Calculated properties

Task: estimate the r²SCAN result for an In atom (neighbours O at 2.08, 2.17, 2.35 and 2.48 Å; nearest metal Ga at 2.97 Å; 1.99 Å from the defect) with the most spin in its sphere at an O vacancy holding one H (charge 0; as H on metal; the missing O was bonded to 1 In, 1 Ga and 1 Zn; nearest metals Ga at 1.8 Å, In at 2.0 Å, Zn at 2.5 Å, Zn at 2.8 Å and Ga at 3.6 Å) in amorphous InGaZnO₄ (remark: not checked against measurements; a learned potential made the glass; it may ionize in a larger cell; this method's Ga and In couplings were 30 to 70% too small in two measured radicals; the isotropic part lacks core polarization; this form is never the stable one in HSE06).
Answer: isotropic ¹¹⁵In hyperfine coupling 5699 MHz, principal ¹¹⁵In hyperfine value (smallest in size) 5624 MHz, principal ¹¹⁵In hyperfine value (middle in size) 5626 MHz and principal ¹¹⁵In hyperfine value (largest in size) 5848 MHz